With PBEsol, we obtain for Ag$_{3}$In$_{4}$Sb (Pm) (+2.25% shear strain between [100] and [010]) an average nearest-neighbor distance of 2.803 Å, a minimum first-shell coordination distance d$_{min}$ of Sb of 2.803 Å and a maximum first-shell Sb–neighbour separation r$_{max}$ of 3.003 Å.
Calculations on Ag$_{2}$Cu$_{3}$Al$_{5}$ (C2/m) (+4.5% shear strain between [001] and [010]) with PBEsol yield an average nearest-neighbor distance of 2.470 Å, a minimum first-shell coordination distance d$_{min}$ of Ag of 2.630 Å and a maximum first-shell Ag–neighbour separation r$_{max}$ of 2.779 Å.
Calculations on a two-dimensional structure of NbOTe with PBEsol yield an average nearest-neighbor distance of 2.328 Å, a vertical distance between the top and bottom atoms of 2.942 Å, a lattice parameter a of 3.284 Å and a ⟨d⟩ from the Te site to its 4 NNs of 2.827 Å.
Calculations on NaPF$_{6}$ (R-3) (on the lattice of NaAsF6) with PBEsol yield an average nearest-neighbor distance of 1.717 Å and a ⟨d⟩ from the P site to its 6 NNs of 1.629 Å.
With r2SCAN, we obtain for InGaTeSe (Ima2) (+2% uniaxial strain along [100], other dimensions held) an average nearest-neighbor distance of 2.718 Å, a minimum first-shell coordination distance d$_{min}$ of In of 3.326 Å and a maximum first-shell In–neighbour separation r$_{max}$ of 3.618 Å.
Calculations on Fe$_{3}$Sn (Fm-3m) with PBE yield an average nearest-neighbor distance of 2.606 Å, a lattice parameter a of 6.017 Å and a ⟨d⟩ from the Sn site to its 8 NNs of 2.606 Å.
With PBE+D3(BJ), we obtain for InGa$_{3}$Se$_{2}$S$_{2}$ (P3m1) (+3% biaxial strain in the (0001) plane, other dimensions held) an average nearest-neighbor distance of 2.491 Å, a minimum first-shell coordination distance d$_{min}$ of Ga of 2.433 Å and a maximum first-shell Ga–neighbour separation r$_{max}$ of 2.630 Å.
With PBE, we obtain for InGaAlP$_{3}$ (Imm2) (+2% biaxial strain in the (001) plane, other dimensions held) an average nearest-neighbor distance of 2.455 Å, a minimum first-shell coordination distance d$_{min}$ of Al of 2.424 Å and a maximum first-shell Al–neighbour separation r$_{max}$ of 2.433 Å.
Calculations on AuVOSe (Pmm2) (on the lattice of AgVOSe) with PBEsol yield an average nearest-neighbor distance of 2.135 Å and a ⟨d⟩ from the Au site to its 4 NNs of 2.552 Å.
With PBEsol, we obtain for a two-dimensional structure of ordered In$_{0.5}$Ga$_{0.5}$S an average nearest-neighbor distance of 2.428 Å, a vertical distance between the top and bottom atoms of 4.915 Å, a lattice parameter a of 3.697 Å and a ⟨d⟩ from the S site to its 3 NNs of 2.428 Å.
With PBE, we obtain for wurtzite LiI (+2.4% biaxial strain in the (0001) plane, other dimensions held) an average nearest-neighbor distance of 2.825 Å, a minimum first-shell coordination distance d$_{min}$ of I of 2.825 Å and a maximum first-shell I–neighbour separation r$_{max}$ of 2.838 Å.
Calculations on CuCo$_{2}$MnGe$_{2}$ (P-3m1) (+6.75% shear strain between [1-100] and [0001]) with PBEsol yield an average nearest-neighbor distance of 2.394 Å, a minimum first-shell coordination distance d$_{min}$ of Co of 2.319 Å and a maximum first-shell Co–neighbour separation r$_{max}$ of 2.730 Å.